r²SCAN+rVV10 gives BiOF (001) (P4/nmm) on a ZnS (110) (F-43m) substrate, lattice match 2 a work of separation of 0.499 J/m², a shortest distance across of 2.12 Å and an interface dipole of -1.34 eV.

r²SCAN+rVV10 gives Pnma SrGd2O4(100) on P63/mmc MoTe2(0001) a work of separation of 0.374 J/m², a shortest distance across of 3.38 Å and an interface dipole of -0.625 eV.

r²SCAN+rVV10 predicts that ZnGeP2 (100) (I-42d) on a ZnS (100) (F-43m) substrate, lattice match 2 has a work of separation of 1.84 J/m², a shortest distance across of 2.28 Å and an interface dipole of 0.169 eV.

r²SCAN+rVV10 predicts that I4/mcm Hf2Si(101) on Pm-3m Cu3Au(100) has a work of separation of 3.64 J/m², a shortest distance across of 2.35 Å and a contact potential of -1.07 eV.

r²SCAN+rVV10 gives F-43m InSb(100) on P-3m1 Pr2O3(0001) a work of separation of 0.573 J/m², a shortest distance across of 2.19 Å and an interface dipole of 0.630 eV.

r²SCAN+rVV10 predicts that Si3N4 (10-10) (P31c) on a ZnSe (110) (F-43m) substrate has a work of separation of 1.27 J/m², a shortest distance across of 2.00 Å and an interface dipole of -0.609 eV.

r²SCAN+rVV10 gives SnO2 (100) (P42/mnm) on a Na5NpO6 (010) (C2/m) substrate a work of separation of 1.40 J/m², a shortest distance across of 2.22 Å and an interface dipole of 4.48 eV.

r²SCAN+rVV10 predicts that Bi2In4S9 (101) (P21/m) on a Ta3N5 (001) (Cmcm) substrate has a work of separation of 1.04 J/m², a shortest distance across of 2.53 Å and an interface dipole of -0.198 eV.

r²SCAN+rVV10 gives Cu6Sn5 (100) (C2/c) on a PbS (110) (Fm-3m) substrate (remark: this method failed a lab check: work of separation) a work of separation of 0.915 J/m².

r²SCAN+rVV10 predicts that PdSb2 (100) (Pa-3) on a Cu (110) (Fm-3m) substrate, lattice match 4 has a work of separation of 1.92 J/m², a shortest distance across of 2.40 Å and a contact potential of 0.229 eV.

r²SCAN+rVV10 predicts that P2/c InTaO4(110) on Immm CsS(101) has a work of separation of 0.757 J/m², a shortest distance across of 2.56 Å and an interface dipole of 2.52 eV.

r²SCAN+rVV10 gives SrCaGe (001) (Pnma) on a CdSe (10-10) (P63mc) substrate a work of separation of 1.13 J/m², a shortest distance across of 2.54 Å and an interface dipole of -1.86 eV.

r²SCAN+rVV10 predicts that ScAlN2 (010) (Pmc21) [wurtzite (10-10)] on a Li3NbO4 (110) (I-43m) substrate, lattice match 2 has a work of separation of 1.18 J/m², a shortest distance across of 1.91 Å and an interface dipole of -0.348 eV.

r²SCAN+rVV10 predicts that Pt (111) (Fm-3m) on an AlInN2 (010) (Pmc21) [wurtzite (10-10)] substrate (remark: this method failed a lab check: work of separation) has a work of separation of 2.77 J/m².

r²SCAN+rVV10 predicts that Mo (111) (Im-3m) on a PbI2 (0001) (P63mc) substrate (remark: this method failed a lab check: work of separation) has a work of separation of 0.691 J/m².

r²SCAN+rVV10 gives Fm-3m Rh(111) on P63/mmc TiSe(10-10) a work of separation of 3.02 J/m², a shortest distance across of 2.26 Å and a contact potential of 1.30 eV.